Computed values

Within WC, V<sub>3</sub>Cr<sub>3</sub>Sb<sub>2</sub> (R32, rhombohedral) (at 20 GPa) is found to have a DOS within ~0.2 eV of E<sub>F</sub> of 0.724 states/eV per atom.